Computed values

Task: estimate the r2SCAN+SOC result for the (110) Mg$_{5}$AgIn$_{4}$ surface (space group No. 123) (4.6 Å thick).
Answer: average DOS within approximately ±0.2 eV of the Fermi level 0.426 states/eV per atom

Task: estimate the PBEsol result for the (11$\bar{2}$0) dysprosium oxysulfide surface (space group No. 164) (3.8 Å thick).
Answer: average DOS within approximately ±0.2 eV of the Fermi level 2.573 states/eV per atom, degree of spin polarisation around E$_{F}$ -100 % and maximum atom-resolved spin moment 4.742 Bohr magnetons

Q: What does HSE12 give for a film with its surfaces parallel to the (110) planes of YbIr (≈12 Å thick, Ir → Pd substitution at the outermost Ir sites)?
A: The average DOS within approximately ±0.2 eV of the Fermi level is 0.305 states/eV per atom.

Q: What does LDA give for the (100) Fe$_{2}$NiGa surface (space group No. 139) (3.5 Å thick)?
A: The average DOS within approximately ±0.2 eV of the Fermi level is 1.028 states/eV per atom, the degree of spin polarisation around E$_{F}$ is -54.43 % and the maximum atom-resolved spin moment is 2.492 Bohr magnetons.

Task: estimate the PBEsol result for ScNi2Sb (space group P63/mmc) (remark: doubtful: the average over energy may be far from the value at the Fermi level itself, and can even change the other way).
Answer: average DOS within approximately ±0.2 eV of the Fermi level 0.656 states/eV per atom

Q: What does HSE06 give for the (001) ZrNb$_{2}$Mo$_{2}$ surface (space group No. 63) (7.0 Å thick)?
A: The average DOS within approximately ±0.2 eV of the Fermi level is 0.871 states/eV per atom.

Task: estimate the HISS result for the (110) Hf$_{2}$CrRh surface (space group No. 123) (9.0 Å thick).
Answer: average DOS within approximately ±0.2 eV of the Fermi level 0.368 states/eV per atom, degree of spin polarisation around E$_{F}$ -42.80 % and maximum atom-resolved spin moment 3.867 Bohr magnetons

Task: estimate the HSE06 result for a film with its surfaces parallel to the (100) planes of Ag$_{4}$In$_{5}$ (≈10 Å thick, In → Au substitution at the outermost In sites) (remark: doubtful: the cells may differ in a second way, such as a distortion that only some of them made, so their differences needn't come from the stated change).
Answer: average DOS within approximately ±0.2 eV of the Fermi level 0.354 states/eV per atom

Q: What does PBEsol give for the (110) AgCuIn$_{2}$Bi$_{2}$ surface (space group No. 22) (9.7 Å thick)?
A: The average DOS within approximately ±0.2 eV of the Fermi level is 0.487 states/eV per atom.

Q: What does vdW-DF-cx give for a sheet of HfMoSn3Se10 (space group Cm) (1 layer)?
A: The average DOS within approximately ±0.2 eV of the Fermi level is 0.269 states/eV per atom.

Task: estimate the HSE06 result for BaMg$_{3}$ (space group No. 225).
Answer: average DOS within approximately ±0.2 eV of the Fermi level 0.712 states/eV per atom

Q: What does PBEsol give for the (11$\bar{2}$0) Zr$_{4}$GaSnC$_{2}$ surface (space group No. 187) (8.3 Å thick)?
A: The average DOS within approximately ±0.2 eV of the Fermi level is 0.587 states/eV per atom.